Crystal; Symmetry; System; Theory; Total magnetic moment per atom [μB per atom]
RbBaFeO3; Cmce; -; PBE+U; 0.0
VNbO4; Cmmm; at 10 GPa; AM05+U; 0.3
MnFePt3Ni3; P-4m2; -; vdW-DF2; 1.3
V4Co7Ge6; Im-3m; on the lattice of Ti4Co7Ge6; PBE; 0.3
Pb2TiNbO6; P4/mmm; -; LDA; 0.0
AgMnO2; Cmcm; -; PBEsol; 1.0
TiAlO3; R3c; +3% uniaxial strain along [1-100]; PBEsol; 0.2
MnFe3; P4/mmm; +2% biaxial strain in the (110) plane; rSCAN; 2.8
CrGa4; C2/m; -; LDA; 0.0
Fe2SeTe; Pmmn; -2.4% uniaxial strain along [001]; PBEsol; 0.7
CaCoNiP2; I-4m2; +3.6% uniaxial strain along [001], other dimensions held; PBEsol; 0.2
TaV2MoO6; R3; -; PBEsol; 0.3